formula & space group & functional & result \\
\hline
CoSBr & Pmmn & r2SCAN+rVV10 & effective mass of holes in the b direction 0.10 m_0; a-axis hole effective mass 5.9 m_0; m*$_h$,∥c 7.2 m_0 \\
Bi2ScRhO6 & P21/c & r2SCAN meta-GGA & effective mass of holes in the b direction 1.3 m_0; m$_h$ at 8° to the (100) plane normal 1.4 m_0; m$_h$ at 8° to [001] 2.2 m_0 \\
Li$_4$FeTaO$_6$ & C2 & r2SCAN+U & effective mass of holes in the b direction 4.0 m_0; hole eff. mass (11° from [101]) 4.1 m_0; hole eff. mass (11° from [10−1]) 6.5 m_0 \\
CsAlMo2O8 & P-3m1 & r2SCAN meta-GGA & in-plane (ab) hole effective mass 2.2 m_0 \\
magnesium aluminate (MgAl$_2$O$_4$) & P3m1 & r2SCAN meta-GGA & in-plane (ab) hole effective mass 4.7 m_0 \\
Sn$_4$SI$_6$ & C2/m & r2SCAN+rVV10 & effective mass of holes in the b direction 0.62 m_0; m$_h$ at 7° to the (100) plane normal 0.89 m_0; m$_h$ at 7° to [001] 1.9 m_0 \\
GaSnO$_2$F & P4mm & r2SCAN meta-GGA & in-plane (ab) hole effective mass 1.2 m_0; m*$_h$,∥c 9.9 m_0 \\
orthorhombic silver chromate & - & r2SCAN meta-GGA & effective mass of holes in the b direction 4.5 m_0; a-axis hole effective mass 4.5 m_0; m*$_h$,∥c 15 m_0 \\
C13H15NO6 & P-1 & r2SCAN+rVV10 & a-axis hole effective mass 2.1 m_0 \\
AgClF2 & P-1 & r2SCAN+rVV10 & hole eff. mass (10° from [110]) 4.8 m_0; hole eff. mass (15° from [1−1−1]) 12 m_0 \\
NaZnPuO$_5$ & C2/c & r2SCAN meta-GGA & m$_h$* (15° from a) 2.3 m_0; effective mass of holes in the b direction 2.8 m_0; m* of holes at 15° from the normal to (001) 6.9 m_0 \\
FrIn$_5$S$_8$ & C2/m & r2SCAN meta-GGA & hole eff. mass (15° from [10−1]) 0.94 m_0; effective mass of holes in the b direction 1.6 m_0; hole eff. mass (24° from [101]) 2.9 m_0 \\
SrLaTi$_2$O$_6$ & Pc & r2SCAN+U & m* of holes at 13° from the normal to (001) 1.6 m_0; m$_h$* (13° from a) 3.2 m_0; effective mass of holes in the b direction 3.2 m_0 \\
C$_3$H$_6$IN$_3$S$_2$ & C2/c & r2SCAN+rVV10 & effective mass of holes in the [101] direction 2.5 m_0; effective mass of holes in the b direction 22 m_0; hole eff. mass (16° from [10−1]) 42 m_0 \\
SrMnSbF & P4/nmm & r2SCAN meta-GGA & in-plane (ab) hole effective mass 0.37 m_0 \\
C$_{11}$H$_{13}$NO$_2$ & C2 & r2SCAN+rVV10 & m$_h$ at 2° to [001] 2.4 m_0; m$_h$ at 2° to the (100) plane normal 2.8 m_0; effective mass of holes in the b direction 23 m_0 \\
RbYS$_2$ & R-3m & r2SCAN+rVV10 & in-plane (ab) hole effective mass 0.64 m_0; m*$_h$,∥c 4.4 m_0 \\
hafnium tetraiodide (HfI$_4$) & C2/c & r2SCAN+rVV10 & a-axis hole effective mass 1.6 m_0; effective mass of holes in the b direction 1.6 m_0; effective mass of holes along c* 8.5 m_0 \\
Na$_2$YBiS$_4$ & P2/m & r2SCAN meta-GGA & m$_h$* (6° from a) 0.31 m_0; effective mass of holes in the b direction 1.6 m_0; m* of holes at 6° from the normal to (001) 1.7 m_0 \\
Bi(AsF6)F2 & P21/m & r2SCAN+rVV10 & effective mass of holes in the b direction 2.8 m_0; m$_h$ at 2° to [001] 6.1 m_0 \\
SiO2 & R-3 & r2SCAN meta-GGA & in-plane (ab) hole effective mass 7.5 m_0; m*$_h$,∥c 12 m_0 \\
CaAg2US4 & Cm & r2SCAN meta-GGA & effective mass of holes in the b direction 3.0 m_0; m*$_h$,∥c 3.5 m_0 \\
zirconium tetrafluoride (ZrF$_4$) & P-1 & r2SCAN meta-GGA & hole effective mass m$_h$* at 4° from the b* axis 1.3 m_0; m$_h$ at 3° to [001] 13 m_0; m$_h$ at 3° to the (100) plane normal 44 m_0 \\
simmonsite (Na$_2$LiAlF$_6$) & - & r2SCAN meta-GGA & m$_h$ at 7° to [001] 13 m_0; effective mass of holes in the b direction 13 m_0; m$_h$ at 7° to the (100) plane normal 22 m_0 \\